DFT results

Task: estimate the DFT-PBEsol result for beta-ZnP2O6.
Answer: electron effective mass 0.51 m_e

Task: estimate the DFT-PBE result for KCl.
Answer: electron effective mass 0.45 m_e
In experiments on it, the electron mass is 0.922 m_e (polaron mass, low temperature, cyclotron resonance).

Q: What does DFT (LDA) give for orthorhombic AlBN2 in Pmma, orthorhombic (P = 3 GPa)?
A: The electron effective mass is 0.53 m_e.

Task: estimate the DFT-PBEsol result for rhombohedral InGaO3 in R-3, rhombohedral.
Answer: electron effective mass 0.18 m_e

Q: What does DFT-PBEsol give for rhombohedral LaAlGa2O6 in R3, rhombohedral?
A: The electron effective mass is 0.32 m_e.

Q: What does DFT (LDA) give for monoclinic Na4ZrCO6 in C2, monoclinic ((010)-plane biaxial strain: +1.5%)?
A: The electron effective mass is 0.57 m_e.

Q: What does PBE+D3(BJ) give for Zn5S2Se3 in I-4m2?
A: The electron effective mass is 0.13 m_e.

Q: What does DFT-PBE give for RbOH in Cmcm (+4.5% shear strain between [010] and [001])?
A: The electron effective mass is 0.48 m_e.

Q: What does DFT (LDA) give for rhombohedral HfSSe in R3m, rhombohedral (remark: doubtful: the gap is so narrow that the bands may be inverted)?
A: The electron effective mass is 0.23 m_e.

Q: What does DFT-PBE give for K2PtC2 in P-3m1?
A: The electron effective mass is 0.27 m_e.

Task: estimate the DFT (LDA) result for CdZnSe2 in P-3m1.
Answer: electron effective mass 0.10 m_e

Q: What does DFT (r2SCAN) give for YSc3AlN5 in R3m?
A: The electron effective mass is 0.28 m_e.

Q: What does DFT-PBE give for monoclinic Sc2In3AlN6 in Cm, monoclinic ((001)-plane biaxial strain: -3.6%)?
A: The electron effective mass is 0.19 m_e.

Task: estimate the DFT-PBE result for InGaScAlSe6 in Cm.
Answer: electron effective mass 0.14 m_e

Task: estimate the DFT-PBE result for rocksalt NaI (uniaxially strained by -4.5% along [111], zero transverse strain).
Answer: electron effective mass 0.26 m_e

Task: estimate the DFT-PBE result for Sr2ZrTiO6 in P4/mmm (remark: doubtful).
Answer: electron effective mass 0.66 m_e

Task: estimate the DFT-PBEsol result for hexagonal La2O3 in P-3m1, trigonal ((0001)-plane biaxial strain: -2%).
Answer: electron effective mass 1.24 m_e

Q: What does WC give for Ga2InPAs2 in I-4m2?
A: The electron effective mass is 0.03 m_e.

Q: What does DFT (r2SCAN) give for monoclinic K4AgAuBi2 in C2/m, monoclinic ((100)-plane biaxial strain: -1%) (remark: doubtful)?
A: The electron effective mass is 0.28 m_e.

Task: estimate the DFT-PBEsol result for monoclinic SnGe3Si2N8 in Pm, monoclinic (uniaxially strained by +2.4% along [100], zero transverse strain).
Answer: electron effective mass 0.29 m_e

Task: estimate the GLLB-SC result for monoclinic Ge3SiO8 in C2/m, monoclinic (uniaxial strain ∥ [001]: -2.4%).
Answer: electron effective mass 0.34 m_e

Q: What does DFT (LDA) give for BaSrTi2O6 in Pmm2 (+2.4% uniaxial strain along [001])?
A: The electron effective mass is 0.69 m_e.

Q: What does DFT-PBE give for tetragonal SnWO5 in I4mm, tetragonal (P = 12 GPa) (remark: doubtful)?
A: The electron effective mass is 1.17 m_e.

Q: What does DFT (r2SCAN) give for trigonal ScGe2SbTe5 in P3m1, trigonal ((0001)-plane biaxial strain: +0.75%)?
A: The electron effective mass is 0.23 m_e.

Q: What does r²SCAN+rVV10 give for monoclinic Sn4S5Se3 in Cm, monoclinic (remark: doubtful)?
A: The electron effective mass is 0.33 m_e.

Q: What does DFT-PBE give for calcite-type ScBO3 ((11-20)-plane biaxial strain: +1%) (remark: doubtful)?
A: The electron effective mass is 1.57 m_e.

Task: estimate the PBE+D3(BJ) result for trigonal In3GaSe2S2 in P3m1, trigonal ((0001) in-plane biaxial strain of -3%, no out-of-plane cell relaxation).
Answer: electron effective mass 0.13 m_e

Task: estimate the TASK result for monoclinic Ge3C5 in Cm, monoclinic.
Answer: electron effective mass 0.48 m_e

Task: estimate the SCAN result for NaNbN2 in R-3m.
Answer: electron effective mass 0.59 m_e

Task: estimate the rev-vdW-DF2 result for hexagonal WMo3Te8 in P-6m2, hexagonal (uniaxially strained by +3% along [0001], zero transverse strain).
Answer: electron effective mass 0.51 m_e

Q: What does PBE+D3 give for LiH2OCl in Cmcm (-0.75% biaxial strain in the (100) plane)?
A: The electron effective mass is 0.47 m_e.

Task: estimate the DFT-PBE result for orthorhombic NaLiH2S2 in Pccm, orthorhombic.
Answer: electron effective mass 0.44 m_e